[PBE0-D3(BJ)] gaseous BCl2(OtBu): B-Cl bond distance, center to ligand = 1.768 Å, B-O bond distance, center to ligand = 1.324 Å, intrinsic atomic orbital (IAO) charge of the central B atom = 0.34 e, Q_Bader of the central B = 2.18 e
[ωB97X-D3(BJ)] protolytic elimination of HCl from BCl₃ + CH₃OH to form BCl₂OCH₃ in the gas phase: length of the reacting B–Cl bond in the first reactant = 1.74 Å, MBO of the reacting B–Cl bond in reactant 1 = 1.33, q(B) (Hirshfeld, reactant 1) = 0.16 e, d(H–O) of the reacting bond in the second reactant = 0.96 Å, BO_Mayer(H–O) of the reacting bond in reactant 2 = 0.98
[ωB97X-D3(BJ)] the gas-phase abstraction BCl3 + CH3 → BCl2 + CH3Cl: length of the reacting B–Cl bond in the first reactant = 1.74 Å, MBO of the reacting B–Cl bond in reactant 1 = 1.33, q(B) (Hirshfeld, reactant 1) = 0.16 e
[ωB97X-D3(BJ)] gaseous BCl3⁻, doublet, anion of: boron trichloride: B–Cl distance (center to ligand) = 1.849 Å, Cl–B–Cl valence angle = 112 degrees